First-principles data

the reaction SiH3F* → SiH3* + F* on Ni-terminated δ-Ni2Si(100) (axes b < a < c)
functional: harmonic transition-state theory on rev-vdW-DF2
remark: this method missed its lab check on barriers; it probably has a faster way to split; only an estimate, as no saddle converged
log₁₀ of the forward rate constant kf (s⁻¹) at 200 °C: 3.6
log₁₀ of the forward rate constant kf (s⁻¹) at 300 °C: 5.1
log₁₀ of the forward rate constant kf (s⁻¹) at 400 °C: 6.1
common logarithm of the rate constant of the back reaction in s⁻¹ per site, at 300 °C and unit coverages: 7.0
log10 of the reactive sticking coefficient at 300 °C: 0.0

dissociation of adsorbed AlHI into adsorbed AlI and H on Mo(110)
functional: harmonic transition-state theory on r²SCAN+rVV10//rev-vdW-DF2
remark: the same calculation in rev-vdW-DF2 missed its lab check on barriers; an adsorbate has partly split
log₁₀ of the forward rate constant kf (s⁻¹) at 200 °C: 12.9
log₁₀ of the forward rate constant kf (s⁻¹) at 300 °C: 12.9
log₁₀ of the forward rate constant kf (s⁻¹) at 400 °C: 12.9

CHCHCHCO* + O* -> CCHCHCO* + OH* on Ru (0001)
functional: harmonic transition-state theory on RPBE//rev-vdW-DF2
log10 of the forward rate constant in s⁻¹ at 200 °C, per site at unit coverages: -1.3
log10 of the forward rate constant in s⁻¹ at 300 °C, per site at unit coverages: 1.3
log10 of the forward rate constant in s⁻¹ at 400 °C, per site at unit coverages: 3.1
common logarithm of the rate constant of the back reaction in s⁻¹ per site, at 300 °C and unit coverages: 3.7

cyclo[C(CH₂CH₃)(SiI₂)CHCHCHCH]* → cyclo[C(CH₂CH₃)(SiI)CHCHCHCH]* + I* on Ni/Si-terminated NiSi(111)
functional: harmonic transition-state theory on optB88-vdW//rev-vdW-DF2
remark: the same calculation in rev-vdW-DF2 missed its lab check on barriers
log₁₀ of the forward rate constant kf (s⁻¹) at 200 °C: 12.5
log₁₀ of the forward rate constant kf (s⁻¹) at 300 °C: 12.7
log₁₀ of the forward rate constant kf (s⁻¹) at 400 °C: 12.9
common logarithm of the rate constant of the back reaction in s⁻¹ per site, at 300 °C and unit coverages: 8.6